* [Ag(C10H12N2O8)(H2O)]³⁻ anion in water, trigonal prismatic, singlet, ligand bound by 2 amine N and 3 carboxyl O; ligand, in any protonation state: ethylenediaminetetraacetate: ωB97M-V/SMD//B3LYP-D4 with 12 explicit outer waters total IAO charge on the outer water molecules -0.90 e
* hydroxylated α-phase Al2O3(0001) at 15.3 bridging OH per nm², reaction O-H* + O-Al(OiPr)2* → (O)2Al(OiPr)* + iPrOH (later ligand exchange; following O-H* + Al(OiPr)3 → O-Al(OiPr)2* + iPrOH; the grafted Al is bonded to one O and two OH of the surface), 1.37 nm² surface cell: rev-vdW-DF2//r2SCAN+rVV10 (remark: r2SCAN+rVV10 missed its lab check on barriers) reaction barrier 0.36 eV, transition-state energy relative to the adsorbed products 0.52 eV, effective activation barrier E_eff (maximum height of any state above any preceding state, desorption included) 0.84 eV
* the gas-phase ion-pair formation e⁻ + Hf(iPr)(NMe2)3 → Hf(NMe2)3⁺ + iPr⁻ + e⁻: r2SCAN-D4//ωB97X-D3(BJ) (remark: not checked against measurements) thermochemical onset at 0 K 8.42 eV
* H-Ge(100) surface (2×1, 1 H on each dimer atom), etch step (*Ge)2(*GeH)Ge• + COF2(g) → (*Ge)2(*GeH)GeF + COF(g) (the dangling bond taking F from COF2), 1.28 nm² supercell: HSE06-D3(BJ)//r2SCAN+rVV10 (remark: this method missed its lab check on barriers; semilocal DFT tends to lower or remove radicals' barriers) Ea (from the adsorbed state) 1.48 eV, transition state energy ETS referenced to the free reactants 1.25 eV, transition-state energy relative to the adsorbed products 0.95 eV, ΔE_overall (maximum of later-state minus earlier-state energy, incl. desorption) 1.48 eV
* N2H4 on the methylcyclopentadienyl-modified Rh(211) slab (initial MeCp surface density 1.7 per nm²), 1.78 nm² surface supercell: rev-vdW-DF2 (remark: this method missed its lab check on clean surfaces; the layer has a lower arrangement that the search missed) energy of adsorption (negative = exothermic) -1.52 eV
* GaN (gallium nitride), complex of a P-on-N substitution and a Be-on-Ga substitution, charge 0, Cs symmetry, local vibrational mode: the 2nd highest of 6, mostly of atoms other than the defect's Be, in a phonon gap: r2SCAN (remark: its lab check passed, but had no case like this) harmonic frequency ω 451 1/cm
* a-InGaZnO (In:Ga:Zn = 1:2:1), O atom (bonded to 3 In and 1 Ga; 3.16 Å from the defect) at interstitial H (charge +1; as a hydroxyl; nearest metals Zn at 2.3 Å, In at 2.4 Å, Ga at 2.6 Å, In at 2.6 Å and Ga at 2.8 Å): r2SCAN (remark: not checked against measurements; a learned potential made the glass; without the cell's charged background, about 0.2 eV higher per unit of positive charge; with the core hole its sign may differ) O 1s BE shift (initial state only) vs. mean O BE of the defect-free film 0.03 eV, O 1s binding energy shift in the initial-state approximation, relative to the same atom without the defect 0.30 eV
* a-InGaZnO (In:Ga:Zn = 2:3:1), O atom (bonded to 1 In and 2 Ga; 2.94 Å from the defect) at an O vacancy holding two H (charge +2; as one H on metal and a hydroxyl; the missing O was bonded to 1 In and 2 Ga; nearest metals Ga at 1.9 Å, In at 2.1 Å, Ga at 2.5 Å, In at 3.1 Å and Ga at 3.5 Å): HSE06 on r2SCAN geometries (remark: such values missed their lab check; a learned potential made the glass) oxygen-17 quadrupolar coupling C_Q 6.24 MHz